Computed values

1. 4H-SiC, Si_C–H_i pair, on the quasi-cubic site of C, net spin 1 μB at charge 0 and 0 μB at charge -1, in a metastable form at charge 0: r2SCAN (remark: one charge is never the lowest (negative U); this method missed its lab check) acceptor ionization energy (0/−) 1.15 eV, transition level ε(0/−) measured down from the CBM 1.46 eV
2. GaN, Fe_Ga–In_Ga pair, net spin 4 μB at charge +1 and 5 μB at charge 0: HISS (remark: this method missed its lab check) transition level ε(+/0) measured from the VBM 0.02 eV, donor ionization energy (+/0) 4.04 eV
3. alpha-Al2O3 (R-3c), Ta on Al's site, net spin 1 μB at charge -3 and 0 μB at charge -4, in a metastable form at charge -3: r2SCAN (remark: one charge is never the lowest (negative U); an unsure charge correction; such energies were too low in their lab check) E_opt (vertical), electron photoionization to the conduction band from charge -4 1.99 eV, vertical emission energy for radiative hole capture at charge state -4 5.16 eV
4. protonolysis reaction InCl2I(g) + HI(g) → InClI2(g) + HCl(g): ωB97X-D3(BJ) r(In–I) for the bond formed in the first product 2.59 angstrom, In–I Mayer bond order in the first product (new bond) 1.12, Hirshfeld stockholder charge on the first product's indium atom 0.50 e, r(H–Cl) for the bond formed in the second product 1.28 angstrom, BO_Mayer(H–Cl) of the new bond in product 2 0.99
5. single Mg adatom at a type-A step edge (square microfacet) of Cu(111): transition-state theory on r2SCAN+rVV10 (remark: this method missed its lab check on barriers) single-path rate of adatom descent at the step via the hopping mechanism at 25 °C 14000 s⁻¹, single-path rate of adatom descent at the step via the hopping mechanism at 100 °C 630000 s⁻¹, single-path rate of adatom descent at the step via the hopping mechanism at 250 °C 4.8e+07 s⁻¹, single-path rate of adatom descent at the step via the hopping mechanism at 400 °C 5.4e+08 s⁻¹
6. reaction ZrCp2Cl2* + Al(N(CH3)2)2* → ZrCp2Cl* + Al(N(CH3)2)2Cl* on Al-terminated D023-ZrAl3(110): r2SCAN+rVV10//rev-vdW-DF2 (remark: the same calculation in rev-vdW-DF2 missed its lab check) E_a relative to separately adsorbed reactants 0.60 eV
7. beta-Si3N4, Si_N–Si_N pair, charge -1, spin 1/2, on the N site with 3 Si at a mean 1.73 Å and the N site with 3 Si at a mean 1.73 Å, about C1 symmetry, nucleus: Si with 4 N at 1.73 to 1.74 Å, 5.29 Å from the atom with the most spin: HSE06 (remark: this charge is never the stable one) spin-up minus spin-down electron count in the atom's Voronoi cell 0.011 electrons, integrated s spin density inside the atomic PAW sphere 0.003 electrons, p contribution to the site's PAW-sphere spin magnetisation 0.004 electrons, integrated d spin density inside the atomic PAW sphere 0.001 electrons
8. Pt growth on Pt(111) by thermal ALD with alternating pulses of Pt(acac)2 and (CH3)2NNH2, doses: 10 Pa for 2 s then 100 Pa for 10 s, with 5 s purges, acac: acetylacetonate: a mean-field microkinetic model on RPBE//rev-vdW-DF2 (worse than guessing on published processes) (remark: this model missed its lab check; the model has no sink for the precursor's carbon, so any that stays limits growth; no growth of Pt; that may be false, as this functional puts deposition too far uphill) net per-cycle Pt growth at 100 °C 0.00 atoms/nm², net per-cycle Pt growth at 200 °C 0.00 atoms/nm², net per-cycle Pt growth at 300 °C 0.00 atoms/nm², net per-cycle Pt growth at 400 °C 0.00 atoms/nm²
9. amorphous In-Ga-Zn oxide (In:Ga:Zn = 1:1:4), In atom (neighbours O at 2.02, 2.05, 2.09 and 2.12 Å; nearest metal Zn at 3.06 Å; 2.63 Å from the defect) at an O vacancy (charge +2; the missing O was bonded to 1 In, 1 Ga and 2 Zn; nearest metals Zn at 2.6 Å, In at 2.6 Å, Ga at 2.7 Å, Zn at 2.8 Å and Ga at 3.2 Å): r2SCAN (remark: not checked against measurements; a learned potential made the glass; without the cell's charged background, about 0.2 eV higher per unit of positive charge; with the core hole its sign may differ) initial-state In 1s core-level binding energy shift relative to the In average in the defect-free film 0.68 eV, defect-induced initial-state shift in the In 1s binding energy of the same atom 0.40 eV
10. CdTe (F-43m), in tension along [221], other stresses relaxed: PBEsol (remark: the same calculation in r2SCAN missed its lab check) theoretical tensile strength, taken at the first true-stress peak 5.83 GPa
11. amorphous indium-gallium oxide (1:2 In:Ga), O atom (bonded to 1 In and 2 Ga; to 1 In and 3 Ga without the defect; 2.09 Å from the defect) at an O vacancy (charge +2; the missing O was bonded to 1 In and 2 Ga; nearest metals Ga at 2.1 Å, In at 2.1 Å, Ga at 2.2 Å, Ga at 2.6 Å and Ga at 3.4 Å): HSE06 on r2SCAN geometries (remark: such values missed their lab check; a learned potential made the glass) ¹⁷O QCC (C_Q) 5.87 MHz
12. asymmetric 61.9° grain boundary (1 -5 5)/(-7 -1 1) (Σ17) in bcc Ta: r2SCAN (remark: may depend on the cell's size) interfacial excess volume per unit area 0.17 angstrom, shortest Ta–Ta interatomic distance 2.55 angstrom